Formula	Space group	Case	Theory	Result
orthorhombic Al₄IrLu₂Ni	Amm2	+3% equibiaxial strain in (010), other strain components zero	r2SCAN meta-GGA	mean nearest-neighbour (NN) spacing 2.592 Å; distance from nickel to the closest atom in its first coordination shell 2.481 Å; longest center-to-vertex distance in the Ni coordination polyhedron 3.057 Å
orthorhombic In₃ScZr₂	Cmmm	-3.6% equibiaxial strain in (010), other strain components zero	r2SCAN meta-GGA	mean nearest-neighbour (NN) spacing 3.024 Å; distance from scandium to the closest atom in its first coordination shell 3.024 Å; longest center-to-vertex distance in the Sc coordination polyhedron 3.106 Å